PET-MAD-S 1.6 (machine-learned potential) predicts that ZrTi2Mo (space group P4/mmm) has a lowest optical phonon at the zone centre (negative if imaginary) of 112.9 cm⁻¹.
PET-OMat-S (machine-learned potential) gives ordered CdSn0.5Ge0.5PBi (space group C2) a lowest optical phonon at the zone centre (negative if imaginary) of 33.96 cm⁻¹.
LDA predicts that NaLi2IrH6 (space group P-3m1) has a lowest optical phonon at the zone centre (negative if imaginary) of -304.7 cm⁻¹.
PET-OMAD-S (machine-learned potential) gives Ir2Cu3Al3 (space group P3m1) a lowest optical phonon at the zone centre (negative if imaginary) of 24.90 cm⁻¹.